Relaxed structures from a DFT study of these cases:
- an O vacancy with added NH near the interface of SiO2 on relaxed Si0.25Ge0.75(001)
- an O vacancy near the interface of SiO2 on relaxed Si0.25Ge0.75(001)

They can include metastable forms and reference structures, such as a clean host or a free molecule. Learned potentials proposed many of the starting structures, and made any amorphous part.

A periodic cell (Ge70H5NO71Si66, charge -1, net moment 1 μB), relaxed in HSE06:
213
Lattice="11.2212 0 0 0 11.2212 0 0.0683 0.5976 30.4881" pbc="T T T"
O 10.544 5.584 0.125
O 11.122 0.301 0.366
O 3.583 11.116 0.439
Ge 6.676 1.171 0.498
Ge 1.664 7.414 0.489
O 5.375 9.293 0.458
Si 4.795 4.823 0.722
Si 6.679 6.377 0.736
Si 0.961 1.47 0.794
Si 10.076 10.354 0.834
Si 9.623 4.496 0.902
Si 5.878 8.368 1.718
Si 2.759 0.373 1.806
Ge 5.668 2.932 1.926
Ge 2.904 5.813 1.877
Ge 8.337 0.182 2.03
Ge 0.099 8.636 1.969
Ge 11.055 3.034 2.096
Ge 8.303 5.748 2.338
Ge 4.164 1.604 3.321
Ge 1.453 4.404 3.332
Ge 4.293 7.268 3.283
Ge 7.041 9.818 3.324
Ge 1.581 10.03 3.311
Ge 9.857 7.272 3.428
Ge 9.707 1.597 3.509
Ge 7.001 4.186 3.593
Ge 0.034 0.139 4.74
Si 2.912 8.628 4.743
Ge 5.579 11.308 4.684
Si 2.824 3.006 4.752
Ge 5.561 5.749 4.787
Ge 0.026 5.783 4.777
Si 8.472 8.614 4.826
Si 8.435 2.939 4.986
Ge 1.431 1.598 6.129
Ge 1.468 7.228 6.121
Ge 7.055 7.17 6.139
Ge 6.989 1.489 6.187
Si 4.167 4.365 6.166
Si 9.854 4.382 6.2
Si 4.224 9.978 6.154
Si 9.851 9.985 6.165
Ge 2.84 0.162 7.542
Ge 5.583 2.969 7.548
Ge 5.629 8.599 7.536
Ge 0.024 2.987 7.566
Ge 2.814 5.773 7.557
Ge 8.451 5.769 7.573
Ge 0.021 8.601 7.556
Ge 8.459 11.348 7.577
Ge 4.196 1.588 9.007
Ge 9.834 1.582 8.99
Ge 7.043 4.343 8.984
Ge 1.43 4.367 9.003
Ge 4.219 7.197 8.965
Ge 9.817 7.206 8.999
Ge 1.446 9.981 8.997
Ge 7.048 9.958 8.998
Si 2.838 3.005 10.398
Si 8.463 2.978 10.377
Ge 11.197 5.747 10.393
Ge 5.608 5.769 10.378
Si 2.851 8.585 10.373
Si 8.426 8.595 10.397
Ge 5.634 11.39 10.395
Ge 11.238 11.385 10.415
Ge 1.435 7.166 11.735
Si 4.236 9.957 11.729
Si 9.797 9.972 11.741
Ge 1.455 1.623 11.8
Ge 7.077 1.613 11.784
Si 9.805 4.342 11.774
Si 4.212 4.376 11.761
Ge 7.022 7.197 11.785
Ge 11.172 8.546 13.079
Ge 2.907 11.377 13.119
Ge 11.231 3.024 13.218
Ge 5.666 3.078 13.16
Ge 2.808 5.728 13.173
Ge 8.409 5.728 13.153
Ge 5.576 8.602 13.199
Ge 8.472 11.38 13.183
Ge 1.385 9.969 14.404
Ge 4.343 1.6 14.539
Ge 9.817 1.627 14.639
Ge 9.825 7.107 14.553
Ge 4.093 7.208 14.607
Ge 7.089 9.945 14.606
Ge 1.442 4.383 14.725
Ge 6.985 4.484 14.71
Si 2.804 2.774 15.93
Si 8.513 8.54 15.941
Si 2.64 8.613 15.919
Ge 0.071 11.357 15.918
Si 8.449 3.069 16.019
Ge 5.756 11.419 16.015
Ge 11.215 5.826 16.14
Ge 5.594 6.04 16.077
Ge 3.767 10.393 17.017
Si 2.023 0.859 17.08
Si 10.3 9.543 17.083
Si 0.805 7.848 17.255
Si 7.174 1.653 17.372
Si 7.124 7.348 17.434
Ge 9.962 4.191 17.542
H 11.053 3.122 17.81
Si 4.683 4.976 18.018
O 3.032 4.831 18.318
N 7.635 6.041 18.264
O 8.327 0.964 18.355
O 6.575 8.583 18.434
H 3.964 10.062 18.496
Si 5.591 2.865 18.646
O 9.885 10.038 18.602
O 1.856 0.892 18.734
O 4.268 1.917 18.89
O 0.996 7.685 18.9
H 5.057 6.026 18.988
Si 8.834 5.497 19.219
Si 8.99 11.129 19.386
Si 2.892 1.674 19.698
Si 2.285 4.583 19.734
O 0.816 5.217 19.721
O 9.896 6.635 19.783
Si 6.698 9.142 19.937
Si 0.265 6.716 19.978
O 2.128 3.031 20.072
O 6.334 3.005 20.091
O 7.752 10.359 20.09
O 9.973 0.641 20.477
O 5.243 9.676 20.464
O 8.267 4.748 20.577
O 3.084 5.193 20.982
O 7.149 7.993 21.012
O 3.268 0.933 21.074
Si 6.852 4.167 21.076
O 5.687 5.28 21.2
O 4.127 7.484 21.355
O 0.649 7.193 21.478
Si 4.307 5.918 21.699
Si 4.491 9.007 21.737
Si 10.609 11.504 21.93
O 1.008 11.509 22.137
O 3.169 9.821 22.177
O 10.142 9.985 22.187
Si 2.619 11.35 22.302
O 7.062 3.446 22.499
Si 6.962 8.027 22.617
O 5.613 8.897 22.931
O 9.957 1.256 23.044
Si 0.533 6.937 23.06
O 6.843 6.54 23.228
O 4.165 5.699 23.298
O 8.22 8.665 23.346
O 11.056 5.519 23.388
Si 9.718 9.168 23.494
O 3.17 0.678 23.73
O 1.964 7.012 23.791
O 10.811 8.034 23.756
Si 6.669 3.038 23.993
O 5.293 2.207 24.094
Si 9.417 1.965 24.387
O 9.943 3.467 24.378
O 7.81 2.017 24.507
Si 3.222 6.281 24.467
Si 10.171 5.018 24.637
Si 7.191 5.938 24.687
Si 4.123 1.383 24.835
O 6.593 4.433 24.843
O 8.794 5.841 24.804
O 9.663 10.092 24.786
O 2.784 5.041 25.392
O 4.008 7.362 25.376
O 3.221 2.456 25.632
O 9.95 1.225 25.728
O 6.585 6.983 25.782
O 4.734 11.566 25.94
O 10.978 5.196 26.019
Si 10.269 10.893 26.004
O 0.653 10.686 26.124
Si 3.224 3.867 26.392
Si 5.211 7.581 26.432
O 5.225 9.147 26.863
O 4.65 4.171 27.085
Si 4.519 10.572 27.212
O 9.604 10.307 27.36
O 2.921 10.406 27.413
Si 1.437 10.988 27.511
O 2.185 3.797 27.601
Si 10.728 5.073 27.596
O 1.312 1.346 27.777
O 4.972 6.702 27.773
O 9.225 5.573 27.957
O 10.935 3.538 28.115
Si 5.224 5.162 28.215
O 6.788 4.77 28.344
O 0.579 6.061 28.312
Si 1.162 2.834 28.358
O 5.06 11.16 28.645
Si 10.308 9.744 28.699
O 0.646 10.217 28.695
O 10.351 8.145 28.85
Si 8.063 5.435 29.068
Si 0.17 7.071 29.511
H 7.43 2.317 29.739
O 4.512 4.977 29.654
O 7.53 6.833 29.741
O 1.537 2.804 29.92
O 9.495 10.364 29.941
O 8.659 4.48 30.253
Si 5.105 11.332 30.282
H 2.736 9.027 30.434

A periodic cell (Ge70H5NO71Si66, charge -2), relaxed in HSE06:
213
Lattice="11.2212 0 0 0 11.2212 0 0.0683 0.5976 30.4881" pbc="T T T"
O 10.552 5.582 0.109
O 11.135 0.306 0.358
O 5.381 9.292 0.449
O 3.589 11.116 0.432
Ge 6.683 1.17 0.493
Ge 1.671 7.415 0.485
Si 4.804 4.823 0.72
Si 6.687 6.38 0.736
Si 0.974 1.475 0.79
Si 10.09 10.359 0.834
Si 9.632 4.497 0.896
Si 5.886 8.372 1.714
Si 2.769 0.375 1.804
Ge 5.678 2.933 1.924
Ge 2.914 5.815 1.874
Ge 8.348 0.185 2.029
Ge 0.11 8.639 1.968
Ge 11.066 3.038 2.091
Ge 8.315 5.75 2.334
Ge 4.175 1.603 3.32
Ge 1.464 4.406 3.331
Ge 4.305 7.27 3.28
Ge 7.051 9.818 3.321
Ge 1.593 10.032 3.311
Ge 9.869 7.273 3.428
Ge 9.72 1.6 3.508
Ge 7.015 4.187 3.59
Ge 0.046 0.141 4.74
Si 2.924 8.629 4.744
Ge 5.593 11.31 4.684
Si 2.836 3.007 4.751
Ge 0.039 5.785 4.779
Ge 5.574 5.75 4.785
Si 8.483 8.616 4.825
Si 8.448 2.94 4.987
Ge 1.445 1.6 6.131
Ge 1.482 7.229 6.124
Ge 7.068 7.171 6.14
Ge 7.003 1.49 6.189
Si 4.18 4.367 6.165
Si 9.867 4.383 6.202
Si 4.237 9.979 6.155
Si 9.864 9.986 6.165
Ge 2.855 0.164 7.546
Ge 5.641 8.599 7.538
Ge 0.039 2.989 7.57
Ge 5.596 2.972 7.55
Ge 2.83 5.773 7.561
Ge 8.465 5.77 7.576
Ge 0.035 8.604 7.559
Ge 8.475 11.349 7.58
Ge 4.21 1.591 9.012
Ge 9.851 1.583 8.995
Ge 7.058 4.343 8.988
Ge 1.447 4.367 9.009
Ge 4.232 7.198 8.973
Ge 9.833 7.206 9.004
Ge 1.461 9.983 9.003
Ge 7.061 9.957 8.999
Si 2.852 3.004 10.409
Si 8.482 2.981 10.382
Ge 11.216 5.749 10.399
Ge 5.62 5.765 10.383
Si 2.865 8.588 10.383
Si 8.441 8.597 10.4
Ge 0.037 11.389 10.423
Ge 5.649 11.39 10.398
Ge 1.451 7.167 11.748
Si 4.247 9.968 11.739
Si 9.814 9.975 11.743
Ge 1.47 1.623 11.819
Ge 7.092 1.615 11.785
Si 9.831 4.337 11.783
Si 4.223 4.38 11.773
Ge 7.037 7.195 11.785
Ge 11.184 8.55 13.089
Ge 2.935 11.392 13.149
Ge 0.044 3.042 13.243
Ge 5.671 3.062 13.162
Ge 2.81 5.724 13.193
Ge 8.43 5.725 13.152
Ge 5.59 8.603 13.194
Ge 8.494 11.388 13.184
Ge 1.398 9.973 14.414
Ge 4.322 1.643 14.582
Ge 9.842 1.629 14.647
Ge 9.837 7.104 14.563
Ge 4.117 7.209 14.608
Ge 7.11 9.942 14.592
Ge 6.993 4.482 14.697
Ge 1.516 4.328 14.774
Si 8.519 8.541 15.949
Si 2.659 8.619 15.928
Ge 0.121 11.385 15.939
Si 8.454 3.071 16.017
Ge 5.767 11.415 15.979
Si 3.061 2.993 16.126
Ge 11.25 5.812 16.12
Ge 5.583 6.002 16.091
Si 2.087 0.992 17.039
Ge 3.762 10.436 16.999
Si 10.329 9.55 17.083
Si 7.167 1.64 17.349
Si 0.823 7.823 17.261
Si 7.09 7.357 17.44
Ge 9.959 4.217 17.541
H 11.037 3.143 17.838
Si 4.44 4.757 17.808
O 8.328 0.962 18.343
N 7.644 6.087 18.283
O 2.831 4.807 18.358
O 6.542 8.604 18.437
H 3.967 10.102 18.478
Si 5.551 2.84 18.592
O 9.89 10.035 18.603
O 1.861 0.926 18.702
H 4.889 5.809 18.791
O 1.016 7.608 18.905
O 4.299 1.84 18.981
Si 8.835 5.529 19.225
Si 8.986 11.127 19.371
Si 2.886 1.643 19.721
Si 2.209 4.544 19.814
O 9.883 6.673 19.808
O 0.732 5.167 19.886
Si 6.684 9.158 19.935
O 6.345 3.065 20.006
Si 0.25 6.705 20.012
O 7.746 10.367 20.086
O 2.133 2.988 20.172
O 9.969 0.632 20.475
O 5.239 9.697 20.494
O 8.266 4.783 20.59
Si 6.83 4.2 21.022
O 3.039 5.176 21.036
O 7.146 8.009 21.011
O 3.228 0.859 21.086
O 5.665 5.311 21.162
O 4.093 7.489 21.3
O 0.631 7.247 21.499
Si 4.284 5.931 21.668
Si 4.472 8.991 21.735
Si 10.585 11.486 21.929
O 3.15 9.781 22.222
O 10.089 9.975 22.192
O 0.977 11.458 22.175
Si 2.589 11.306 22.324
O 7.003 3.448 22.446
Si 6.95 8.01 22.609
O 5.582 8.842 22.939
O 9.945 1.251 23.04
Si 0.511 6.957 23.069
O 6.868 6.512 23.201
O 4.181 5.762 23.285
O 11.028 5.536 23.384
O 8.186 8.658 23.375
Si 9.684 9.165 23.507
O 3.142 0.655 23.749
O 1.939 7.012 23.81
O 10.787 8.045 23.785
Si 6.64 3.037 23.941
O 5.272 2.193 24.066
Si 9.397 1.969 24.37
O 9.938 3.466 24.369
O 7.79 2.026 24.462
Si 3.216 6.29 24.456
Si 10.158 5.018 24.633
Si 7.175 5.921 24.668
Si 4.115 1.37 24.825
O 6.569 4.419 24.814
O 8.775 5.823 24.831
O 9.632 10.1 24.794
O 2.801 5.024 25.36
O 3.971 7.366 25.401
O 3.229 2.444 25.641
O 9.912 1.236 25.725
O 6.555 6.97 25.755
O 4.746 11.563 25.931
O 10.978 5.191 26.011
Si 10.247 10.907 26.001
O 0.634 10.709 26.113
Si 3.232 3.866 26.38
Si 5.198 7.577 26.427
O 5.222 9.144 26.861
O 4.654 4.176 27.08
Si 4.518 10.572 27.201
O 9.597 10.319 27.365
O 2.915 10.417 27.387
Si 1.432 11 27.493
O 2.189 3.808 27.588
Si 10.732 5.08 27.588
O 1.313 1.357 27.768
O 4.98 6.705 27.777
O 9.231 5.58 27.955
O 10.943 3.549 28.119
Si 5.23 5.163 28.213
O 6.796 4.772 28.338
O 0.585 6.074 28.296
Si 1.171 2.845 28.352
O 5.054 11.157 28.637
Si 10.311 9.752 28.696
O 0.649 10.225 28.681
O 10.357 8.153 28.846
Si 8.069 5.438 29.065
Si 0.177 7.078 29.504
H 7.434 2.313 29.73
O 4.521 4.974 29.652
O 7.536 6.835 29.737
O 1.552 2.808 29.913
O 9.504 10.37 29.942
O 8.665 4.481 30.248
Si 5.109 11.332 30.275
H 2.741 9.027 30.421
